## Ra6Bi2O11 [P1]
DFT-r2SCAN results
energy to give off O2: 3.54 eV per molecule
mass that the first step gives off as O2: 1.6 %

## SnPO3Cl3 [P-1]
DFT-r2SCAN results
remark: the crystal is unstable
energy to give off O2: 5.24 eV per molecule